Calculated properties

[ωB97M-V/SMD//B3LYP-D4] the second transition state in the aqueous cleavage of the Al-N bond of Al(OH)2(H2O)-NHAl(OH)2(H2O) (a cluster model of AlN) by NH2OH (by its O), 3 further explicit waters, etchant at 1 mol/L, a path on which the metal first binds the new group; at this point: Al-N breaks: Al-N Wiberg bond order (bond to the leaving group) = 0.13, intrinsic atomic orbital charge on the central Al = 1.50 e, intrinsic atomic orbital charge on the leaving N = -1.07 e